Calculated properties

We ran r2SCAN+rVV10 on Cs<sub>2</sub>CaAg<sub>2</sub>(SCN)<sub>6</sub>·2H<sub>2</sub>O (P2<sub>1</sub>/c) and found that its oxygen 2p occupation number per atom is 5.1, its centre of gravity of the occupied O 2p states with respect to the top of the valence band is -4.98 eV, its nitrogen 2p occupation number per atom is 3.7, its centre of gravity of the occupied N 2p states with respect to the top of the valence band is -3.67 eV, its hydrogen 1s occupation number per atom is 0.4 and its centre of gravity of the occupied H 1s states with respect to the top of the valence band is -8.11 eV.
We ran DFT (r2SCAN) on CaIr<sub>2</sub>Al<sub>5</sub> (Immm) and found that its ρλ product along the least favorable axis is 20.2 ×10⁻¹⁶ Ω m².
We ran DFT (r2SCAN) on K<sub>2</sub>BiNpO<sub>6</sub> (Fm-3m) and found that its neptunium 6d occupation number per atom is 1.8, its centre of gravity of the occupied Np 6d states with respect to the top of the valence band is -3.62 eV, its neptunium 5f occupation number per atom is 3.5, its centre of gravity of the occupied Np 5f states with respect to the top of the valence band is -2.51 eV, its oxygen 2p occupation number per atom is 4.7 and its centre of gravity of the occupied O 2p states with respect to the top of the valence band is -2.48 eV.
When Rb<sub>2</sub>NiOsO<sub>6</sub> (P-3m1) is calculated with r2SCAN+U shifted to the HSE06 gap, the calculated absorption onset energy minus bandgap is 0.27 eV, the direct absorption onset at α = 10 μm⁻¹ is 2.34 eV, the optical absorption coefficient for vertical transitions at a wavelength of 589 nm is 0.74 per μm and the ideal PCE at 0.5 μm absorber thickness (direct transitions only) is 17.5 %.
We ran r2SCAN+U on Rb<sub>2</sub>VO<sub>3</sub> (Cmcm) and found that its electron effective mass along c is 0.93 m_0, its conduction-band effective mass along b is 2.7 m_0 and its effective mass of electrons along the crystallographic a axis is 7.0 m_0.
We ran DFT (r2SCAN) on Cu<sub>2</sub>Cr<sub>3</sub>NbS<sub>8</sub> (C2) and found that its fractional change in magnetic moment per fractional change in volume is 0.44 and its bulk modulus under hydrostatic loading is 95.9 GPa.
When LaPt<sub>2</sub>Zn<sub>4</sub> (P4<sub>2</sub>/mnm) is calculated with DFT (r2SCAN), the ε<sub>2</sub> at 0.5 eV excluding the intraband (Drude) term is 66, the ε<sub>2</sub> at 0.75 eV excluding the intraband (Drude) term is 44, the ε<sub>2</sub> at 1 eV excluding the intraband (Drude) term is 35, the ε<sub>2</sub> at 1.25 eV excluding the intraband (Drude) term is 26, the ε<sub>2</sub> at 1.5 eV excluding the intraband (Drude) term is 22 and the ε<sub>2</sub> at 2 eV excluding the intraband (Drude) term is 17.
We ran r2SCAN+U on Pb<sub>2</sub>InNpBr<sub>8</sub> (P2/m) and found that its lead 6s occupation number per atom is 2.0, its centre of gravity of the occupied Pb 6s states with respect to the top of the valence band is -7.52 eV, its lead 6p occupation number per atom is 1.3, its indium 5s occupation number per atom is 1.9, its centre of gravity of the occupied In 5s states with respect to the top of the valence band is -2.29 eV and its indium 5p occupation number per atom is 0.8.
We ran DFT (r2SCAN) on ordered Sr<sub>0.5</sub>Ca<sub>0.5</sub>F<sub>2</sub> (P4/mmm) and found that its calculated band gap is 7.60 eV.
When Cu<sub>4</sub>PtO<sub>5</sub> (P2/m) is calculated with r2SCAN+U, the DOS at E<sub>F</sub> is 0.30 per eV per atom.
We ran DFT (r2SCAN) on TiPd<sub>2</sub>Au (P4/mmm) and found that its magnitude of the Pd quadrupole coupling constant is 89.1 MHz and its highest NQR transition frequency for Pd is 26.7 MHz.
We ran r2SCAN+U on Mg30NiTiO32 (P4/mmm) and found that its volume per atom is 9.4 Å³/atom.
When Mg<sub>2</sub>HfRh<sub>3</sub> (P-3m1) is calculated with DFT (r2SCAN), the mean Bader atomic volume of magnesium is 5.2 Å³, the mean Bader atomic volume of hafnium is 12.9 Å³ and the mean Bader atomic volume of rhodium is 23.2 Å³.
When CaNi<sub>2</sub>Pt<sub>3</sub> (P6/mmm) is calculated with DFT (r2SCAN), the modulus of elasticity in shear is 79.2 GPa, the modulus of elasticity in tension is 205 GPa, the Poisson's coefficient ν is 0.29, the crystallographic density D<sub>x</sub> is 12.5 g/cm^3, the bulk modulus under hydrostatic loading is 163 GPa and the universal anisotropy is 0.05.
When RbKPuO4 (Cmcm) is calculated with hybrid DFT (HSE06), the calculated direct band gap is 2.81 eV.
When CsAuF<sub>3</sub> (C2/m) is calculated with DFT (r2SCAN), the Au–F nearest-neighbor distance is 1.96 Å and the Cs–F nearest-neighbor distance is 3.00 Å.